Computed values

Ti3Fe2Pd (P4/mmm), +3% biaxial strain in the (001) plane
functional: DFT (LDA)
electronic density of states near the Fermi level (within about 0.2 eV): 0.916 states/eV per atom

famatinite-type In0.75Ga0.25As, -3% [001] uniaxial strain
functional: DFT (PBEsol)
total energy per atom referenced to zero strain: 3.727 meV atom⁻¹
uniaxial normal stress (compression negative): -1.443 GPa